Calculated properties

a single Pb adatom on bare InP(110) by r²SCAN+rVV10 => nearest-neighbor P distance at the lowest-energy site 2.93 Å, vertical distance above the outermost atom of the clean surface, at the minimum-energy site 1.52 Å, atoms-in-molecules (AIM) charge at the lowest-energy site 0.48 e, adatom spin moment magnitude (Hirshfeld) at the preferred adsorption site 0.00 Bohr magnetons
monoclinic ZrO₂ [P2₁/c, no. 14], Y substituting for Zr, charge 0, spin 1/2, about C1 symmetry, nucleus: O with 3 Zr at 2.06 to 2.18 Å, 2.68 Å from the atom with the most spin by DD-PBE0 on HSE06 geometries (remark: a lower, rearranged state exists; the sign means little, as η is near 1) => ¹⁷O C_Q 0.98 MHz
bare GaAs(110) surface, reaction AsH3(g) → AsH2* + H* (dissociative adsorption; AsH2 goes to the Ga atom and H to the Bi atom) at two bonded surface atoms (bare Ga and bare Bi), 1.35 nm² cell by transition-state theory on ωB97M-V//r²SCAN+rVV10 (remark: r2SCAN+rVV10 missed its lab check on barriers) => common logarithm of the barrier-crossing frequency per free site, in s⁻¹, from the gas at 1 Torr and 400 °C -2.9, common logarithm of the barrier-crossing frequency per free site, in s⁻¹, from the gas at 1 Torr and 550 °C -1.8, common logarithm of the barrier-crossing frequency per free site, in s⁻¹, from the gas at 1 Torr and 700 °C -1.0, log₁₀ of the first-order rate constant for reaction from the adsorbed state, in s⁻¹, at 400 °C 3.1, log₁₀ of the first-order rate constant for reaction from the adsorbed state, in s⁻¹, at 550 °C 4.9, log₁₀ of the first-order rate constant for reaction from the adsorbed state, in s⁻¹, at 700 °C 6.1
isolated Li atom on free-standing monolayer 1H-MoS₂ stretched biaxially by 6%, with two closest-spaced S vacancies on opposite faces, at the transition state for passing through by r²SCAN+rVV10 => perpendicular distance from the mid-plane of the sheet 0.00 Å, Li Bader charge 0.86 e, Hirshfeld spin moment of Li 0.09 Bohr magnetons, M_tot 1 Bohr magnetons, shortest Li-Mo distance 2.69 Å, sheet deformation energy 0.65 eV